CaBe2P2 in #164 was studied in AFQMC on cohesion (with the RPA's size correction), where its auxiliary-field QMC cohesive energy E_coh equals 4.05 eV per atom and its ratio of the correlation contribution to the total cohesive energy equals 36 %.